DFT results

1. Cu3Sn (Pm-3m), (111) surface, 4.4 Å film: DFT-r2SCAN average nearest-neighbor distance ⟨dNN⟩ 2.582 angstrom, distance between the top and bottom atomic planes of the slab 2.729 angstrom, min. internuclear distance 2.532 angstrom
2. YScPd2 (110) (Fm-3m), 4.8 Å thick: DFT-r2SCAN average nearest-neighbor distance ⟨dNN⟩ 2.697 angstrom, distance between the top and bottom atomic planes of the slab 2.845 angstrom, min. internuclear distance 2.663 angstrom
3. Sc6Ga2N (111) (Fm-3m), 15.0 Å thick: DFT-r2SCAN average nearest-neighbor distance ⟨dNN⟩ 2.366 angstrom, distance between the top and bottom atomic planes of the slab 12.80 angstrom, min. internuclear distance 2.151 angstrom
4. HfCrP, slab cut parallel to the (001) plane, thickness of about 8 Å, with substitution of the outermost Hf by Fe: DFT-PBEsol (remark: doubtful) average nearest-neighbor distance ⟨dNN⟩ 2.400 angstrom, vertical height h between the lowest and highest atoms 5.683 angstrom, first-neighbor distance from a substitutional site to the film's host atoms 2.349 angstrom
5. Sc4ZrRh5 (110) (P4/mmm), 9.0 Å thick: DFT-r2SCAN average nearest-neighbor distance ⟨dNN⟩ 2.709 angstrom, distance between the top and bottom atomic planes of the slab 7.077 angstrom, min. internuclear distance 2.618 angstrom
6. ZrPtSi2 (001) (Cmcm), 7.8 Å thick: DFT-r2SCAN average nearest-neighbor distance ⟨dNN⟩ 2.468 angstrom, distance between the top and bottom atomic planes of the slab 6.080 angstrom, min. internuclear distance 2.328 angstrom
7. HfTiV2Se8 (C2/m), sheet, 2 layers: r²SCAN+D3(BJ) average nearest-neighbor distance ⟨dNN⟩ 2.537 angstrom, vertical height h between the lowest and highest atoms 9.391 angstrom, mean layer spacing 6.130 angstrom
8. BiInSe3 (Pnma), (010) surface, 4.1 Å film: DFT-HSE06 average nearest-neighbor distance ⟨dNN⟩ 2.614 angstrom, distance between the top and bottom atomic planes of the slab 3.883 angstrom, min. internuclear distance 2.579 angstrom
9. KTlCu2Cl4 (010) (I222), 11.0 Å thick: DFT-r2SCAN average nearest-neighbor distance ⟨dNN⟩ 2.380 angstrom, distance between the top and bottom atomic planes of the slab 10.39 angstrom, min. internuclear distance 2.111 angstrom
10. CsBi2F7, slab cut parallel to the (100) plane, slab thickness of about 7 Å, indexed in the ordered cell, F atoms nearest the surface replaced with Br: DFT-PBEsol average nearest-neighbor distance ⟨dNN⟩ 2.450 angstrom, vertical height h between the lowest and highest atoms 8.014 angstrom, first-neighbor distance from a substitutional site to the film's host atoms 2.689 angstrom
11. Sc6Sn2Si (P-62m), (10-10) surface, 13.3 Å film: DFT-r2SCAN average nearest-neighbor distance ⟨dNN⟩ 2.871 angstrom, distance between the top and bottom atomic planes of the slab 11.46 angstrom, min. internuclear distance 2.740 angstrom
12. Zr4InSiC2 (P-6m2), (11-20) surface, 8.3 Å film: DFT-r2SCAN average nearest-neighbor distance ⟨dNN⟩ 2.336 angstrom, distance between the top and bottom atomic planes of the slab 6.620 angstrom, min. internuclear distance 2.149 angstrom